Computed values

crystal; symmetry; theory; calculated absorption onset energy minus bandgap [eV]; optical absorption edge at 10 μm⁻¹ (direct transitions only) [eV]; direct absorption coefficient at 589 nm [per μm]; η_max of an ideal 0.5 μm thick solar cell (direct transitions only) [%]
CsHgBeF6; C2; r2SCAN shifted to the HSE06 gap; 0.07; 2.06; 13; 10.3
BaMnCl5; Cc; r2SCAN+U+rVV10 shifted to the HSE06 gap; 0.07; 2.91; 0.00; 12.5
Li3AcP2; P-3m1; r2SCAN shifted to the HSE06 gap; 0.30; 1.82; 16; 23.4
C11H11NO3S2; P-1; r2SCAN+rVV10 shifted to the HSE06 gap; 0.00; 2.59; 0.00; 10.9
AgMnVCl6; P-31c; r2SCAN+U shifted to the HSE06 gap; 0.29; 4.06; 0.00; 12.9
ordered CdTe0.25Se0.5S0.25; I-42m; r2SCAN+rVV10 shifted to the HSE06 gap; 0.07; 2.94; 5.1; 28.6
AgCuF6; R-3; r2SCAN shifted to the HSE06 gap; 0.57; 3.18; 0.00; 2.7
ordered AgAlTe0.5S1.5; C2; r2SCAN shifted to the HSE06 gap; 0.19; 3.85; 0.00; 7.2
CuAu-ordered GaSb0.5As0.5; -; r2SCAN+rVV10 shifted to the HSE06 gap; 0.10; 2.06; 12; 20.0
InGa3N4; Cm; r2SCAN shifted to the HSE06 gap; 0.09; 3.39; 0.00; 16.8
Sr5Bi3H; I4/mcm; r2SCAN shifted to the HSE06 gap + SOC; 0.60; 1.47; 27; 8.2
Fr2EuH4; I4/mmm; r2SCAN+rVV10 shifted to the HSE06 gap; 0.00; 1.84; 8.6; 26.4
Sr3SnSe4; Pmm2; r2SCAN+rVV10 shifted to the HSE06 gap; 0.02; 2.20; 8.9; 31.7
Na2NpSe3; C2/m; r2SCAN+rVV10 shifted to the HSE06 gap; 0.11; 2.88; 0.00; 15.0
SrSnS2; Pmc21; r2SCAN+rVV10 shifted to the HSE06 gap; 0.11; 1.96; 12; 25.5
Na2Np2VS6; C2/m; r2SCAN shifted to the HSE06 gap; 0.07; 2.05; 10; 30.2
Tl3Sc3US8; R-3m; r2SCAN+rVV10 shifted to the HSE06 gap; 0.53; 3.90; 0.83; 12.1
RbAgHfSeS2; P21/m; r2SCAN+rVV10 shifted to the HSE06 gap; 0.52; 2.88; 0.21; 13.1
Ra2US6; P42/nmc; r2SCAN+rVV10 shifted to the HSE06 gap; 0.32; 2.76; 0.00; 14.1
Cs2VI2Cl4; Immm; r2SCAN+U+rVV10 shifted to the HSE06 gap; 0.21; 1.81; 13; 26.7
Ca2ScCrO6; P21/c; r2SCAN+U shifted to the HSE06 gap; 0.13; 2.04; 13; 24.6
ThPuCl6; R-3; r2SCAN+rVV10 shifted to the HSE06 gap; 0.04; 1.46; 13; 32.4
Cs2YbBr4; I4/mmm; r2SCAN shifted to the HSE06 gap + SOC; 0.26; 3.58; 0.00; 11.0
Au(AsF6)F; Imma; r2SCAN shifted to the HSE06 gap; 0.10; 2.75; 0.00; 5.1
NaCrSnS4; Pm; r2SCAN shifted to the HSE06 gap; 0.81; 3.04; 0.00; 6.8
CsCuTeBr6; C2; r2SCAN+rVV10 shifted to the HSE06 gap; 0.05; 2.33; 0.00; 16.8
K2S2; P63/mmc; r2SCAN+rVV10 shifted to the HSE06 gap; 0.04; 3.72; 0.00; 6.9
CaNbWO6; Pc; r2SCAN+U shifted to the HSE06 gap; 0.41; 1.65; 14; 20.3
NiTeO4; Imma; r2SCAN+U+rVV10 shifted to the HSE06 gap; 0.89; 4.20; 0.00; 2.5
Ba4SrTe5; R-3m; r2SCAN+rVV10 shifted to the HSE06 gap; 0.48; 2.93; 0.00; 6.0
Eu2Re6S11; R-3c; r2SCAN shifted to the HSE06 gap; 0.17; 2.28; 0.00; 17.0
K9BiP4S16; P21212; r2SCAN shifted to the HSE06 gap + SOC; 0.00; 3.23; 0.00; 15.0